Computed values

* SnSTe, sheet: PBE (remark: doubtful) vacuum work function 5.0 eV
* BiNbSe4, two-dimensional structure, εyy = +1.5%, other strain components zero, y in-plane and ⊥ shortest lattice vector: PBEsol vacuum work function 5.5 eV
* Bi3Se4, sheet: PBE vacuum work function 4.5 eV
* NbMoS3Se, two-dimensional structure: rev-vdW-DF2 (remark: doubtful) vacuum work function 6.2 eV
* NaGaSSe, sheet: MS2 (remark: doubtful) vacuum work function 7.6 eV
* VO2, two-dimensional structure: PBE vacuum work function 7.9 eV
* PbGeCTe, sheet, -2% biaxial strain in its plane: PBEsol (remark: doubtful) vacuum work function 3.1 eV
* TiSe2, two-dimensional structure, +1.2% in-plane biaxial strain: PW91 vacuum work function 5.4 eV
* TaIrTe4, sheet: PBE vacuum work function 4.5 eV
* NbWSe4, sheet, on the lattice of NbWS4: PBE vacuum work function 5.4 eV
* WReS4, two-dimensional structure: PBE vacuum work function 5.4 eV
* TaSe2, sheet: optB88-vdW vacuum work function 5.0 eV
* VOBr, two-dimensional structure: PBEsol vacuum work function 4.9 eV
* ZrSnSe4, two-dimensional structure, +1.2% in-plane biaxial strain: PW91 vacuum work function 5.9 eV
* Ta2GeO2, two-dimensional structure: PBEsol vacuum work function 5.2 eV
* Zr2WHfSe8, two-dimensional structure: HSE06 (remark: doubtful: this k-mesh is coarse for a metal) vacuum work function 5.2 eV